crystal	space group	system	theory	remark	result
Σ51 (1 1 10)[1-10] symmetric tilt grain boundary in bcc W	-	-	RPBE	the same calculation in r2SCAN missed its lab check	grain boundary energy 2.042 J/m²
monoclinic HfO2	-	interstitial ruthenium (Ru_i), charge -1, spin 1/2, about C1 symmetry, nucleus: O with 3 Hf at 2.03 to 2.12 Å, 2.85 Å from the atom with the most spin	DFT-HSE06	this charge is never the stable one	principal ¹⁷O hyperfine value (smallest in size) -11.4 MHz; principal ¹⁷O hyperfine value (middle in size) -11.4 MHz; principal ¹⁷O hyperfine value (largest in size) -29.4 MHz; core-polarization part of the isotropic ¹⁷O hyperfine coupling 4.69 MHz
Zn-Si co-doped wurtzite AlN with 16.7% Zn and 16.7% Si on the cation sites	-	(0001) film at -3% biaxial strain, one quasi-random Al32Zn8Si8N48 cell	r2SCAN+rVV10	this method missed its lab check	optical permittivity perpendicular to c 4.41; optical permittivity along c 4.70
the gas-phase dissociative ionization e⁻ + Al(CF3) → Al⁺ + CF3 + 2 e⁻	-	-	CCSD(T)//ωB97X-D3(BJ)	not checked against measurements	thermochemical threshold energy at 0 K 9.06 eV
bare Ru(0001)	-	reaction MoO2Cl2 → MoO2Cl* + Cl* at a full inhibitor layer of butylphosphonic acid (bound by BuPO3H2 → PC4H10O3* + ½ H2; 5.7 per nm²), 1.57 nm² cell	rev-vdW-DF2//r2SCAN+rVV10	not checked against measurements; includes a rearrangement of the surface; the inhibitors move aside, over an unknown barrier; the reference layer relaxed to a lower form	reaction energy (from the separated reactants to the adsorbed products) -0.29 eV
amorphous InGaZnO4 (cooled at 270 K/ps)	-	In atom (neighbours O at 2.02, 2.12, 2.12, 2.20 and 2.43 Å; nearest metal In at 3.02 Å; 5.57 Å from the defect) at an O vacancy holding one H (charge 0; as H on metal; the missing O was bonded to 1 In, 1 Ga and 1 Zn; nearest metals Zn at 1.4 Å, Ga at 2.0 Å, In at 3.0 Å, In at 3.2 Å and Ga at 3.3 Å)	LAK on r2SCAN geometries	not checked against measurements; a learned potential made the glass; it may ionize in a larger cell; the isotropic part lacks core polarization; this form is never the stable one in HSE06	isotropic ¹¹⁵In hyperfine coupling 55.7 MHz; principal ¹¹⁵In hyperfine value (smallest in size) 54.7 MHz; principal ¹¹⁵In hyperfine value (middle in size) 54.8 MHz; principal ¹¹⁵In hyperfine value (largest in size) 57.6 MHz
bare Cu(100) slab	-	aniline adsorbed, 1.01 nm² cell	transition-state theory on rev-vdW-DF2//r2SCAN+rVV10	this method missed its lab check on desorption	Arrhenius activation energy of molecular desorption (250 °C) 0.88 eV; log10 of the rate constant of molecular desorption in s⁻¹ (150 °C) 7.2; log10 of the rate constant of molecular desorption in s⁻¹ (250 °C) 9.2; log10 of the rate constant of molecular desorption in s⁻¹ (350 °C) 10.6; log10 of the rate constant of molecular desorption in s⁻¹ (450 °C) 11.5
F-decorated Σ3 (112)[1-10] coherent twin boundary of bcc Mo	-	interstitial, 1.37 solute atoms per nm²	PBEsol + Landauer transport	the same calculation in r2SCAN missed its lab check on pure metals' clean boundaries	specific resistance added to the clean boundary's 0.121 fΩ m²; specific resistance 0.763 fΩ m²; mean electron reflection probability 48.6 %; Landauer conductance per area 0.6373 ×10¹⁵ S/m²
Si2N2O	Cmc21	F on O's site next to O on N's site, charge -2, atom: O with 2 Si at 1.60 to 1.76 Å, 2.4 Å from the defect	DFT-r2SCAN	-	Bader charge of O (ground state) -1.61 e; change in the Bader charge of O (from the perfect crystal) 0.03 e
gaseous Ga(EtCp)Me⁺	-	cation of: (ethylcyclopentadienyl)(methyl)gallium	ωB97M-V//ωB97X-D3(BJ)	-	ground-state spin multiplicity 1
anatase-phase TiO2 in which zirconium replaces 3 of the titanium atoms in 8 formula units	-	one quasi-random cell, stress-free, space group P2	r2SCAN+rVV10	not checked against measurements	shortest lattice constant 3.858 Å; middle lattice constant 3.858 Å; longest lattice constant 10.015 Å; volume per formula unit 37.26 Å³; largest displacement from an ideal site 0.14 Å
amorphous phase of In-Ga-Zn-O with 4:1:1 cation stoichiometry	-	O atom (bonded to 3 In and 1 Zn; 3.09 Å from the defect) at an O vacancy (charge +2; the missing O was bonded to 3 In and 1 Zn; nearest metals In at 2.4 Å, In at 2.6 Å, Zn at 2.6 Å, In at 2.7 Å and In at 3.3 Å)	DFT-r2SCAN	such values missed their lab check; a learned potential made the glass	quadrupole coupling C_Q of ¹⁷O 4.22 MHz; field-gradient asymmetry η 0.68
wurtzite AlN	-	sodium on the aluminum site (Na_Al), in its lowest form at each charge	DFT-HSE06	not checked against measurements	transition level above valence band (-1/-2) 1.84 eV; pressure coefficient of the transition level's height above the valence band (-1/-2) 3 meV/GPa; pressure coefficient of the transition level's depth below the conduction band (-1/-2) 41 meV/GPa
AlAs (110) surface, otherwise clean	-	reaction AsH3(g) + CH3* → AsH2* + CH4(g) (exchange with a surface group; the molecule's H atom bonds to the surface group's C atom, and the rest of the molecule stays on the surface) at a surface Al atom, a neighbouring As bears H, 1.36 nm² cell	transition-state theory on r2SCAN+rVV10	not checked against measurements; the barrier may be largely the molecule's release from another site	log10 of the rate of crossing the barrier in s⁻¹ (from the gas at 1 Torr, per free site, 400 °C) -4.3; log10 of the rate of crossing the barrier in s⁻¹ (from the gas at 1 Torr, per free site, 550 °C) -3.2; log10 of the rate of crossing the barrier in s⁻¹ (from the gas at 1 Torr, per free site, 700 °C) -2.3; log10 of the rate constant of crossing the barrier in s⁻¹ (from the adsorbed state, 400 °C) -0.3; log10 of the rate constant of crossing the barrier in s⁻¹ (from the adsorbed state, 550 °C) 1.9; log10 of the rate constant of crossing the barrier in s⁻¹ (from the adsorbed state, 700 °C) 3.4
gas-phase dissociation SeF6⁺ (in loosely held pieces) → SeF5 + F⁺	-	-	ωB97M-V//ωB97X-D3(BJ)	not checked against measurements	dissociation energy at 0 K 6.77 eV
formation of [Sn(C3H2O4)(OH)4]²⁻ and 2 H2O from [Sn(OH)6]²⁻ and C3H4O4 in aqueous solution	-	ligand, in any protonation state: malonate	ωB97M-V/SMD//B3LYP-D4 with 12 explicit outer waters plus a DLPNO-CCSD(T) correction found without them	not checked against measurements, and ωB97M-V/SMD's mean absolute error on binding constants is 1.8 log units	log10 of the equilibrium constant at 25 °C 10.9
Ta(CH3OH)(CH3O)N adsorbed on N-terminated ε-TaN(10-11)	-	-	rev-vdW-DF2	-	net Bader charge on the adsorbate -0.53 e; work function change on adsorption (one adsorbate per 1.12 nm²) -0.98 eV; highest harmonic wavenumber of the adsorbate 3059 cm-1
the reactant complex of the gas-phase oxidative addition PtCl2(CO) + CH4 → PtH(CH3)Cl2(CO)	-	singlet	ωB97X-D3(BJ)	-	C-H distance (bond that the reaction breaks) 1.12 Å; C-H Mayer bond order (bond that the reaction breaks) 0.86; Pt-C distance (bond that the reaction forms) 2.40 Å; Pt-C Mayer bond order (bond that the reaction forms) 0.24; Pt-H distance (bond that the reaction forms) 2.06 Å; Pt-H Mayer bond order (bond that the reaction forms) 0.13
OH-terminated amorphous Ta2O5 (4.7 OH nm⁻²)	-	H2O adsorbed on a full inhibitor layer of (dimethylamino)trimethylsilane (bound by SiMe3(NMe2) + H* → SiC3H9* + C2H7N; 3.9 per nm²), 1.27 nm² cell, gas at 10 Pa	transition-state theory on rev-vdW-DF2//r2SCAN+rVV10	r2SCAN+rVV10 missed its lab check on layers' densities and losses; one patch of a glass that a learned potential made; the slab has a lower form	log10 of the equilibrium fractional coverage by the intact molecule, ignoring reactions (250 °C) -6.4
alpha-quartz O2Si	#154	niobium on the silicon site (Nb_Si), in its lowest form at each charge	DFT-r2SCAN	not checked against measurements	lowest principal value of the elastic dipole (positive if it expands the crystal) (charge +1, Fermi level at the valence band top) -0.2 eV; middle principal value of the elastic dipole (positive if it expands the crystal) (charge +1, Fermi level at the valence band top) 3.7 eV; highest principal value of the elastic dipole (positive if it expands the crystal) (charge +1, Fermi level at the valence band top) 5.7 eV
atomic Ni adsorbed on Al/Ni-terminated NiAl(110) precovered with 7.5 Al(CH3) per nm²	-	0.94 nm² cell	RPBE//rev-vdW-DF2	the same calculation in rev-vdW-DF2 missed its lab check on clean surfaces	formation energy (against Ni(s)) -0.34 eV; change in adsorption energy from the clean surface (positive if weaker) -1.21 eV
CH3CHC(O)CHCHCHCH* dissociation to CH3CHC(O)CHCHCHC* + H* at the (111) surface of iridium	-	-	RPBE//rev-vdW-DF2	-	activation barrier from the adsorbed reactant 0.57 eV
Ag on In's site in free-standing monolayer InSe	-	-	DFT-HSE06	such values missed their lab check	transition level above valence band (0/-1) 1.71 eV; transition level below conduction band (0/-1) 0.56 eV; transition level relative to the vacuum level (0/-1) -4.73 eV
gaseous IrF3	-	name: iridium trifluoride	ωB97X-D3(BJ)	-	harmonic wavenumber (mode 1 of 6 in ascending order) 136 cm-1; harmonic wavenumber (mode 2 of 6 in ascending order) 191 cm-1; harmonic wavenumber (mode 3 of 6 in ascending order) 197 cm-1; harmonic wavenumber (mode 4 of 6 in ascending order) 664 cm-1; harmonic wavenumber (mode 5 of 6 in ascending order) 705 cm-1; harmonic wavenumber (mode 6 of 6 in ascending order) 715 cm-1